Calculated properties

a photodiode's simulation (drift-diffusion, with HSE06's gap and AMSET on r2SCAN's bands) run on Li2Cd(CN2)2 [P-3m1], wavelength: 248, thickness: 2000, diameter: 50, bias: 3, gap: HSE06, bands: semilocal finished: photodiode 3 dB bandwidth = 1.49 GHz, quantum efficiency at a wavelength of 248 nm = 100 %, bandwidth × quantum efficiency = 1.49 GHz, saturation photocurrent per unit area = 106.2 A/cm²
a photodiode's simulation (drift-diffusion, with HSE06's gap and carriers and r2SCAN's spectrum) run on KZnGaAs2 (potassium zinc gallium arsenide) [Pnma], wavelength: 940, thickness: 600, diameter: 5, bias: 1.2, gap: HSE06, bands: hse06 finished: photodiode 3 dB bandwidth = 24.72 GHz, quantum efficiency at a wavelength of 940 nm = 78 %, bandwidth × quantum efficiency = 19.27 GHz, saturation photocurrent per unit area = 8458.6 A/cm²
a photodiode's simulation (drift-diffusion, with HSE06's gap and AMSET on r2SCAN's bands) run on Al4As2S3 [Cc], wavelength: 266, thickness: 1200, diameter: 40, bias: 3, gap: HSE06, bands: semilocal finished: photodiode 3 dB bandwidth = 15.01 GHz, quantum efficiency at a wavelength of 266 nm = 100 %, bandwidth × quantum efficiency = 15.01 GHz, saturation photocurrent per unit area = 1043.8 A/cm²
a photodiode's simulation (drift-diffusion, with HSE06's gap and AMSET on r2SCAN's bands) run on In3AsP2 [Imm2], wavelength: 670, thickness: 2000, diameter: 20, bias: 3, gap: HSE06, bands: semilocal finished: photodiode 3 dB bandwidth = 46.58 GHz, quantum efficiency at a wavelength of 670 nm = 100 %, bandwidth × quantum efficiency = 46.58 GHz, saturation photocurrent per unit area = 4112.5 A/cm²
a photodiode's simulation (drift-diffusion, with HSE06's gap and AMSET on r2SCAN's bands) run on CaP4 (calcium phosphide) [P2_1/c], wavelength: 630, thickness: 600, diameter: 10, bias: 0.5, gap: HSE06, bands: semilocal finished: photodiode 3 dB bandwidth = 6.15 GHz, quantum efficiency at a wavelength of 630 nm = 61 %, bandwidth × quantum efficiency = 3.77 GHz, saturation photocurrent per unit area = 1306.7 A/cm²
a photodiode's simulation (drift-diffusion, with HSE06's gap and AMSET on r2SCAN's bands) run on MgIn2Te4 (magnesium indium telluride) [I-4], wavelength: 430, thickness: 400, diameter: 20, bias: 0.8, gap: HSE06, bands: semilocal finished: photodiode 3 dB bandwidth = 36.30 GHz, quantum efficiency at a wavelength of 430 nm = 100 %, bandwidth × quantum efficiency = 36.30 GHz, saturation photocurrent per unit area = 5537.0 A/cm²
a photodiode's simulation (drift-diffusion, with HSE06's gap and AMSET on r2SCAN's bands) run on Al32O47 (aluminum oxide) [C2], wavelength: 193, thickness: 2000, diameter: 50, bias: 3, gap: HSE06, bands: semilocal finished: photodiode 3 dB bandwidth = 5.80 GHz, quantum efficiency at a wavelength of 193 nm = 100 %, bandwidth × quantum efficiency = 5.80 GHz, saturation photocurrent per unit area = 558.0 A/cm²
a photodiode's simulation (drift-diffusion, with HSE06's gap and AMSET on r2SCAN's bands) run on chalcopyrite CuBSe2, wavelength: 355, thickness: 2000, diameter: 80, bias: 5, gap: HSE06, bands: semilocal finished: photodiode 3 dB bandwidth = 10.20 GHz, quantum efficiency at a wavelength of 355 nm = 100 %, bandwidth × quantum efficiency = 10.20 GHz, saturation photocurrent per unit area = 773.8 A/cm²